First-principles data

1. Al₂GaScN₄ (Pm), under 16 GPa pressure: PBEsol on HSE06 bands + SOC electron mobility (directional average, 300 K) 350.2 cm²/Vs
2. Zr4Ge2CN (P-3m1), on the lattice of Zr4Sn2CN: DFT-HSE06 electronic density of states near the Fermi level (within about 0.2 eV) 0.319 states/eV per atom
3. SnNiCa (P4/nmm): SevenNet-l3i5 (machine-learned potential) (remark: without LO-TO splitting) top zone-centre optical mode 163 cm-1
4. GaSc₃N₄ (I4/mmm): DFT-r2SCAN length of lattice vector a 4.471 Å, c-axis length 8.845 Å, mass density 4.896 g/cm3, mean NN distance 2.203 Å, min. N–1NN distance 2.181 Å, distance from N to its farthest first-shell neighbor 2.241 Å
5. TaHfCSb (P6₃mc): DFT-r2SCAN formation energy per atom -0.64 eV per atom
6. BaSrFe2O6 (Fm-3m): DFT-r2SCAN magnetic moment 0.80 μB per atom
7. In₂MgSe₂S₂ (P1): DFT-HSE06 (remark: doubtful: it includes the strain energy of another functional's geometry) mixing energy relative to MgIn₂Se₄ and MgIn₂S₄ in the I-4 structure 2.308 meV per atom
8. MgMn3SeSTe2 (Pm), on the lattice of MgCd3SeSTe2: HSEsol theoretical band gap 1.44 eV
9. InCd₂CuSe₄ (Cm), +2% biaxial (010) strain at constant perpendicular cell length: DFT-r2SCAN (remark: without LO-TO splitting) top zone-centre optical mode 195 cm-1
10. Lu4CS3 (I4/mmm), on the lattice of Sc4CS3: WC electronic density of states near the Fermi level (within about 0.2 eV) 0.253 states/eV per atom
11. Zn4SSeTe2 (P3m1): DFT-HSE06 theoretical band gap 1.45 eV
12. CuZnAu₄Cd₂Ba₂ (C222): DFT-PBEsol lowest optical phonon frequency at Γ (imaginary shown as negative) 15.93 cm-1
13. CuPt4 (I4/m), +1.6% biaxial strain in the (001) plane, other dimensions held: MEAM (force field) (remark: without LO-TO splitting) top zone-centre optical mode 154 cm-1
14. Sn₂Zn₄AuCuCa₂ (Amm2): HISS+SOC average volume per atom 21.0 Å³ per atom
15. Ba₂FrF₅ (I4/mmm): DFT-r2SCAN theoretical band gap 6.45 eV
16. KCsS (F-43m): PET-OMat-S+D3(BJ) (machine-learned potential) polycrystalline longitudinal elastic wave velocity v_l 2.956 km/s, aggregate shear-wave velocity V_S 1.366 km/s, θ_D from the mean sound velocity 134.9 K